Computed values

compound, system, functional, remark, result
interstitial oxygen near the interface between amorphous Al₂O₃ and the underlying amorphous InGaZnO₄, "depth of 5.0 Å in amorphous Al₂O₃ from interface 2, 1 O neighbor(s) in charge state +2, 3 Al neighbor(s) in charge state -2", HSE06, one site in one model; a metastable level; the glass itself may hold the carrier; not converged with the cell's size; its depth differs with its charge; this method missed its lab check; includes rebonding, ε_vert(+2→+1) − E_VBM(a-InGaZnO₄) 3.05 eV; Franck-Condon shift in the final state of the +2 → +1 charge transition 2.10 eV; ΔQ (+2/+1) 11.3 amu^½ Å
N substituting for O near the a-SiO₂/a-InGaZnO₄ interface, "1.3 Å from interface 1 in a-InGaZnO₄, coordinated by 1 Ga and 2 In", HSE06, one site in one model; the glass itself may hold the carrier; this method missed its lab check; includes rebonding, ε_vert(0→-1) − E_VBM(a-InGaZnO₄) 3.58 eV; Franck-Condon shift in the final state of the 0 → -1 charge transition 1.42 eV; ε_vert(-1→0) − E_VBM(a-InGaZnO₄) 0.57 eV; Franck-Condon shift in the final state of the -1 → 0 charge transition 1.59 eV; ΔQ (0/-1) 9.7 amu^½ Å